Computed values

PBEsol gives rhombohedral Bi1 I1 Pb2 [R-3m, No. 166] (remark: without LO-TO splitting) a highest zone-center phonon frequency of 84 cm⁻¹.
r2SCAN+rVV10+SOC predicts that rhombohedral Ir2 Pt1 Si4 [R-3m, No. 166] (at 3 GPa) has a volume of 15.1 Å³ per atom.
PBEsol gives Al2Ga4PAs5 [Pmm2] a formation energy of -0.37 eV per atom.
LDA gives MgLaAuGa [F-43m] a formation energy of -0.61 eV per atom.
GW (G0W0 from PBE) predicts that Ba2BeN2 [I4/mmm] (-1.5% uniaxial strain along [100]) has a computed band gap of 1.53 eV.
PBEsol gives trigonal Mo1 N1 V1 [P31m, No. 157] a resistivity at 300 K of 48.9 μΩ cm.
SCAN predicts that tetragonal Ca1 Mg1 Sn1 [P4/nmm, No. 129] has a density of states within about 0.2 eV of the Fermi level of 0.126 states/eV per atom.
MACE-MPA-0 (machine-learned potential) gives orthorhombic Mg2 O4 Pt1 [Pbam, No. 55] a lowest optical phonon at the zone centre (negative if imaginary) of 85.61 cm⁻¹.
HSE06 predicts that orthorhombic Nb5 Pb3 [Cmmm, No. 65] has a computed band gap of 0.00 eV.
PET-OMAD-S (machine-learned potential) predicts that tetragonal K1 Pb1 Sb1 [P4/nmm, No. 129] has a formation energy of -0.27 eV per atom.
r2SCAN gives CrB-type ZrSi (+1% biaxial strain in the (010) plane) (remark: doubtful) a mean Fermi velocity of 4.663 10⁵ m/s.
PET-OMat-S (machine-learned potential) predicts that Cs2PbBr4 [C2/m] has a lowest optical phonon at the zone centre (negative if imaginary) of 31.56 cm⁻¹.
r2SCAN predicts that tetragonal Mg1 O6 Si1 Y2 [I4/m, No. 87] has a volume of 10.2 Å³ per atom.
LC-ωPBE gives cubic K1 La1 O6 Si2 [Fm-3m, No. 225] a bulk modulus of 253 GPa.
HSE06 gives tetragonal Br2 Cl2 Cs1 Ge1 Rb1 [I4mm, No. 107] (remark: doubtful: the cell and its end members may not have kept one structure) an energy of mixing from CsRbGeBr4 and CsRbGeCl4 in the I4mm structure of 17.74 meV/atom.
LDA predicts that tetragonal ordered In0.5Al0.5Au [P4/mmm, No. 123] has a volume of 17.7 Å³ per atom.